PET-OMat-S (machine-learned potential) run on trigonal K3AgCrSeO8 [P3m1] (remark: doubtful: the cell and its end members may not have kept one structure) finished: energy of mixing from K3AgCr2O8 and K3AgSe2O8 in the P-3m1 structure = -0.748 meV/atom